Calculated properties

Compound & Symmetry & Case & Functional & Result & expt. \\
\hline
Ni$_3$Sn$_2$Sb$_2$ & #12 & (100) biaxial strain, ε = +2% & DFT (PBEsol) & longest distance from Sb to its first shell of neighbours 2.669 Å; strain normal to the (100) plane -1.998 % & - \\
KTlAl$_2$H$_8$ & #65 & - & DFT (PBEsol) & density 3.764 g/cm³; mean distance to the nearest neighbour 1.893 Å; lattice constant a 6.835 Å; lattice constant b 6.842 Å; lattice constant c 5.763 Å; mean distance from the H site to its first shell of neighbours 1.747 Å & - \\
SrMgF$_4$ & #123 & - & DFT (PBE) & lattice constant a 3.811 Å; lattice constant c 5.591 Å; density 3.843 g/cm³; mean distance to the nearest neighbour 2.304 Å & SrMgF4 (Cmcm): density 3.9 g/cm³ (X-ray density, X-ray powder diffraction) \\
WSn3S7Se & P3m1 & - & rev-vdW-DF2 & volume 22.2 Å³ per atom & - \\